First-principles data

r²SCAN predicts that tetragonal V4MoMn5 in P4/mmm, tetragonal has a L* of 75, a CIELAB red-green coordinate a* of 2, a b* of -1 and a C* (CIELAB color) of 2. r²SCAN predicts that orthorhombic CaRhBi in Pnma, orthorhombic has a L* of 66, a CIELAB red-green coordinate a* of 2, a b* of -3 and a C* (CIELAB color) of 4. r²SCAN predicts that tetragonal Pt9Zn2Sn in P4/mmm, tetragonal has a L* of 85, a CIELAB red-green coordinate a* of -4, a b* of 4 and a C* (CIELAB color) of 5. r²SCAN predicts that Mo2RuB2 in Pnnm has a L* of 82, a CIELAB red-green coordinate a* of 2, a b* of 4 and a C* (CIELAB color) of 5. r²SCAN predicts that Ti3VRu2 in P4/mmm has a L* of 81, a CIELAB red-green coordinate a* of -1, a b* of 2 and a C* (CIELAB color) of 2. r²SCAN gives orthorhombic Ga in Cmcm, orthorhombic a L* of 93, a CIELAB red-green coordinate a* of -1, a b* of -2 and a C* (CIELAB color) of 2. r²SCAN predicts that Y4Rh3Au in P4/mmm has a L* of 73, a CIELAB red-green coordinate a* of 10, a b* of 14 and a C* (CIELAB color) of 17. r²SCAN gives cubic La6Ni6P17 in I-43m, cubic a L* of 75, a CIELAB red-green coordinate a* of -5, a b* of 4 and a C* (CIELAB color) of 6.